Calculated properties

## KScO2 (P6_3/mmc), (11-20)-oriented surface, 6.4 Å film
r2SCAN meta-GGA results
surface formation energy: 1.02 J m⁻²